Calculated properties

* monoclinic Hf2TiS6 in C2/m, No. 12: PBE+D3(BJ) cell volume per atom 20 Å^3/atom